Simulation summary

crystal; case; method; nearest-neighbour B–N distance, charge state +2 [Å]; B off-site displacement, q = +2 [Å]; nearest-neighbour B–N distance, charge state +1 [Å]; B off-site displacement, q = +1 [Å]; nearest-neighbour B–N distance, charge state 0 [Å]; B off-site displacement, q = 0 [Å]
β-silicon nitride; B_N, 2c Wyckoff site, 3 Si neighbors, mean distance 1.73 Å; DFT-r2SCAN; 1.59; 0.85; 1.67; 0.75; 1.75; 0.65